DFT results

formula & space group & case & method & conduction band minimum below the vacuum level [eV] \\
\hline
CdS2Te3Zn4 & Cm & (010) slab, 8.3 Å thick film & hybrid DFT (HSE06) & 3.31 \\